First-principles data

[HSE06 ΔSCF on r2SCAN+rVV10 geometries] bare, unpassivated (-111) surface of the monoclinic polymorph of ZrO2, surface Zr atom (bonded to 6 O, and to N of the adsorbate; 1.0 Å below the adsorbate-free surface's top heavy atom) beside intact adsorbed SiMe2(NMe2)2, θ = 0.75 nm⁻² (remark: its lab check passed, but had no case like this; its calibration, in a metal, may not carry over; less sure for a transition metal in a compound): Zr 3d5/2 binding energy (referenced to the vacuum level of the adsorbate-free surface, calibrated to one measured line) = 186.94 eV